DFT results

Within PBEsol, hexagonal Hf-Zr-Zn compound Hf3Zr4Zn (P-6m2) is found to have a ρ_el-ph (T = 300 K, lowest-resistivity direction) of 134.88 μΩ-cm, a ratio of the largest to the smallest principal resistivity of 1.04, a Ziman resistivity ρ_e-ph at T = 77 K of 25.81 μΩ-cm, a phonon-limited temperature coefficient of resistivity α (300 K) of 0.35 % per K, a τ_Drude(300 K) of 5.3 fs and a Drude plasma frequency ω_p from PBEsol of 2.60 eV.
rhombohedral Ca3Sb2Te2S4 (R-3m) was studied in r2SCAN+rVV10, where its enthalpy of formation equals -1.41 eV/atom.
Within r2SCAN, rhombohedral BeWN2 (beryllium tungsten nitride) (R3m) is found to have an effective hole mass m_h* along the direction of largest mass of 0.93 mₑ, a hole density-of-states effective mass of 0.47 mₑ, an energy separation to the next band at the valence band maximum of 3.00 eV, a smallest separation ΔE_min to the next band for near-edge hole states of 3.00 eV and a limited electron density-of-states effective mass of 3.07 mₑ.
tetragonal Bi2NaO2Cl3 (I4/mmm) was studied in r2SCAN, where its mass density equals 5.87 g/cm^3, its E_compound − E_competing phases equals 22 meV/atom and its cohesive energy (E_coh) equals 3.47 eV/atom.